Simulation summary

At the r2SCAN+rVV10//rev-vdW-DF2 level, cubic Mo3Al(211) (space group Pm-3n) (outer planes as cut: Mo2/Al2Mo2/Mo2/Mo2 at depths of 0.0/0.5/1.0/2.0 Å) (remark: not checked against measurements) shows a specific surface energy of 3.39 J/m2. According to r2SCAN+rVV10, a free-standing (001) film of 4 cation layers cut from monoclinic (P21/c) HfO2 (with 2 × (O replaced by 2 F) on each face per 26 Å² cell) (remark: not checked against measurements) has a specific surface energy (mean of both faces, relative to the crystal and free HF and H2O at 0 K) of -0.94 J/m2, a relative energy ΔE with the bulk m-phase (P21/c) and isolated HF and H2O at 0 K as reference states of -387.5 meV per cation, a reaction energy relative to the bare film per O replaced by 2 F, consuming HF and releasing H2O (negative if favorable) of -2.422 eV, an absolute electrostatic potential energy difference between the vacuum regions on either side of the slab of 0.00 eV and an ionisation potential shift relative to the clean slab (measured from the bulk valence band maximum, averaged over the two faces) of 1.70 eV. At the PBEsol level, the crystal surface cut parallel to the (4 4 -1) plane of cubic NiAl (space group Pm-3m) (unreconstructed, vicinal to (110), second most stable step-edge termination (PBEsol, mid-range chemical potentials), lowest-coordinated atom 7-fold Ni, deficit of 0.5 Al atoms per period relative to bulk plus terraces) (remark: not checked against measurements) shows a specific surface energy (chemical potentials midway between the pure elements' limits) of 2.09 J/m2. According to PBEsol on r2SCAN+rVV10 geometries, an isolated slab with 6 metal-atom layers built from bulk antipolar Pbca ZrO2 in the (010) orientation (orientation given for a 10.1 × 5.3 × 5.1 Å bulk cell, uncapped film at its equilibrium in-plane lattice constants, areas referred to the as-cut film) (remark: not checked against measurements) has a specific surface energy (mean of both faces) of 1.55 J/m2, a ΔE vs. bulk monoclinic (P21/c) of 454.9 meV per cation, an energy of the parent bulk crystal relative to the bulk monoclinic (P21/c) phase of 41.0 meV per cation and an absolute electrostatic potential energy difference between the vacuum regions on either side of the slab of 0.00 eV. At the PBEsol on r2SCAN+rVV10 geometries level, a free-standing (111) film of 3 cation layers cut from monoclinic (P21/c) Hf0.5Zr0.5O2 (Hf and Zr in alternate planes, with 4 H2O taken up on each face per 49 Å² cell) (remark: the same calculation in r2SCAN+rVV10 missed its lab check) shows a specific surface energy (mean of both faces, relative to the crystal and free H2O at 0 K) of -0.24 J/m2 and an adsorption energy per H2O relative to the bare film (negative if favorable) of -1.194 eV. At the LDA on rescaled PBEsol geometries level, cubic RuAl(320) (space group Pm-3m) (unreconstructed, vicinal to (110), second most stable step-edge termination (PBEsol, mid-range chemical potentials), lowest-coordinated atom 8-fold Ru, deficit of 0.5 Al atoms per period relative to bulk plus terraces) (remark: not checked against measurements) shows a specific surface energy (chemical potentials midway between the pure elements' limits) of 3.28 J/m2. According to rev-vdW-DF2, the (011) surface of PtSi (space group Pnma) (outer planes as cut: Pt2/Pt2/Si2/Si2 at depths of 0.0/0.4/1.2/2.2 Å, axes: 5.7 × 3.6 × 6.0 Å) (remark: not checked against measurements) has a specific surface energy (at mid-range chemical potentials) of 1.85 J/m2, a specific surface energy (Si-poor limit) of 1.64 J/m2 and a specific surface energy (Si-rich limit) of 2.07 J/m2. According to r2SCAN+rVV10, a free-standing (11-20) film of 10 cation layers cut from wurtzite (P63mc) GaN (with 3 HF taken up on each face per 29 Å² cell) (remark: not checked against measurements) has a specific surface energy (mean of both faces, relative to the crystal and free HF at 0 K) of -1.24 J/m2, an energy relative to bulk wurtzite (P63mc) and isolated HF at 0 K of -221.7 meV per cation and an adsorption energy per HF relative to the bare film (negative if favorable) of -2.044 eV.